Computed values

According to r2SCAN, hexagonal Al1 Ga1 Sr1 (P-6m2) (remark: metallic, and in good metals electrons carry most of the heat) has a B/G of 1.35, a longitudinal sound velocity vL of 4.88 km s⁻¹, a transverse sound velocity of 2.98 km s⁻¹, a mean acoustic wave velocity of 3.29 km s⁻¹, a Debye temperature of 327 K and a κL,min of 0.67 W/m·K.
At the r2SCAN level, orthorhombic Mg2 P1 Se1 (Cmmm) shows a B/G of 1.85, a longitudinal sound velocity vL of 5.72 km s⁻¹, a transverse sound velocity of 3.21 km s⁻¹, a mean acoustic wave velocity of 3.57 km s⁻¹, a Debye temperature of 384 K and a κL,min of 0.88 W/m·K.
According to r2SCAN, cubic Co1 Fe1 Nb6 (Pm-3) (remark: metallic, and in good metals electrons carry most of the heat) has a B/G of 2.31, a longitudinal sound velocity vL of 5.78 km s⁻¹, a transverse sound velocity of 3.03 km s⁻¹, a mean acoustic wave velocity of 3.39 km s⁻¹, a Debye temperature of 396 K and a κL,min of 1.0 W/m·K.
According to r2SCAN, SrZrN2 (P4/nmm) has a B/G of 2.68, a longitudinal sound velocity vL of 5.87 km s⁻¹, a transverse sound velocity of 2.93 km s⁻¹, a mean acoustic wave velocity of 3.29 km s⁻¹, a Debye temperature of 380 K and a κL,min of 0.99 W/m·K.
According to r2SCAN, tetragonal Ag1 Au1 Y1 (P4/mmm) (remark: metallic, and in good metals electrons carry most of the heat) has a B/G of 2.67, a longitudinal sound velocity vL of 3.70 km s⁻¹, a transverse sound velocity of 1.85 km s⁻¹, a mean acoustic wave velocity of 2.08 km s⁻¹, a Debye temperature of 224 K and a κL,min of 0.54 W/m·K.
At the r2SCAN level, tetragonal Ag1 Bi1 O8 W2 (I-4) shows a B/G of 3.25, a longitudinal sound velocity vL of 3.91 km s⁻¹, a transverse sound velocity of 1.82 km s⁻¹, a mean acoustic wave velocity of 2.05 km s⁻¹, a Debye temperature of 257 K and a κL,min of 0.74 W/m·K.
At the r2SCAN level, sodalite-type Li4Be3(AsO4)3Cl shows a B/G of 1.69, a longitudinal sound velocity vL of 6.26 km s⁻¹, a transverse sound velocity of 3.60 km s⁻¹, a mean acoustic wave velocity of 3.99 km s⁻¹, a Debye temperature of 518 K and a κL,min of 1.4 W/m·K.
At the r2SCAN level, triclinic B7 Ca9 F2 Li5 O21 (P1) shows a B/G of 2.54, a longitudinal sound velocity vL of 7.01 km s⁻¹, a transverse sound velocity of 3.56 km s⁻¹, a mean acoustic wave velocity of 3.99 km s⁻¹, a Debye temperature of 526 K and a κL,min of 1.5 W/m·K.
According to r2SCAN, cubic Mn1 Pd2 Sn1 (Fm-3m) (remark: metallic, and in good metals electrons carry most of the heat) has a B/G of 4.00, a longitudinal sound velocity vL of 4.37 km s⁻¹, a transverse sound velocity of 1.89 km s⁻¹, a mean acoustic wave velocity of 2.14 km s⁻¹, a Debye temperature of 251 K and a κL,min of 0.71 W/m·K.
At the r2SCAN level, orthorhombic Ge6 Ta2 Ti1 (C222) (remark: metallic, and in good metals electrons carry most of the heat) shows a B/G of 1.31, a longitudinal sound velocity vL of 5.60 km s⁻¹, a transverse sound velocity of 3.45 km s⁻¹, a mean acoustic wave velocity of 3.80 km s⁻¹, a Debye temperature of 450 K and a κL,min of 1.1 W/m·K.
According to r2SCAN+rVV10, ZnInAlTe4 (I-4) has a B/G of 1.75, a longitudinal sound velocity vL of 3.35 km s⁻¹, a transverse sound velocity of 1.91 km s⁻¹, a mean acoustic wave velocity of 2.12 km s⁻¹, a Debye temperature of 198 K and a κL,min of 0.39 W/m·K.
According to r2SCAN, tetragonal ordered RhGa0.8Al0.2 (P4/mmm) (remark: metallic, and in good metals electrons carry most of the heat) has a B/G of 2.52, a longitudinal sound velocity vL of 5.65 km s⁻¹, a transverse sound velocity of 2.88 km s⁻¹, a mean acoustic wave velocity of 3.23 km s⁻¹, a Debye temperature of 404 K and a κL,min of 1.1 W/m·K.